DFT results

r2SCAN meta-GGA predicts that an atomically thin sheet of TaMoSe3Te (-2% in-plane biaxial strain) has an electronic density of states near the Fermi level (within about 0.2 eV) of 0.539 states/eV per atom, a total energy per atom referenced to zero strain of 12.16 meV per atom and an average in-plane stress σ_2D (+ tensile, − compressive) of -2.147 N/m. GGA-PBEsol predicts that Fe3Pd5 (Pm, monoclinic) has an electronic density of states near the Fermi level (within about 0.2 eV) of 0.831 states/eV per atom, a spin polarization ratio near the Fermi energy of -52.97 % and a largest atomic spin magnetic moment of 2.982 μ_B. rev-vdW-DF2 predicts that MoReS4 (P-6m2, hexagonal) has an electronic density of states near the Fermi level (within about 0.2 eV) of 0.619 states/eV per atom. DFT-LDA predicts that Co2NiGe6 (P-3m1, trigonal) (remark: doubtful) has an electronic density of states near the Fermi level (within about 0.2 eV) of 0.291 states/eV per atom. r2SCAN meta-GGA gives Zr4AgCu (C2/m, monoclinic) (+1.5% (010) biaxial strain) an electronic density of states near the Fermi level (within about 0.2 eV) of 0.602 states/eV per atom, a total energy per atom referenced to zero strain of 4.830 meV per atom and an average in-plane stress (tensile positive) of 2.599 GPa. DFT-LDA predicts that Fe2AgCo (Cmmm, orthorhombic) has an electronic density of states near the Fermi level (within about 0.2 eV) of 0.696 states/eV per atom, a spin polarization ratio near the Fermi energy of -45.44 % and a largest atomic spin magnetic moment of 2.644 μ_B. GGA-PBEsol gives ordered WGe0.5Si1.5 (Cm, monoclinic) (+2% [001] uniaxial strain) an electronic density of states near the Fermi level (within about 0.2 eV) of 0.123 states/eV per atom, a total energy per atom referenced to zero strain of 6.136 meV per atom and a σ (uniaxial, tension positive) of 7.068 GPa. rev-vdW-DF2 gives Pt6GeSi2 (P-6, hexagonal) (+3% (0001) biaxial strain) an electronic density of states near the Fermi level (within about 0.2 eV) of 0.203 states/eV per atom, a total energy per atom referenced to zero strain of 12.45 meV per atom and an average in-plane stress (tensile positive) of 4.238 GPa.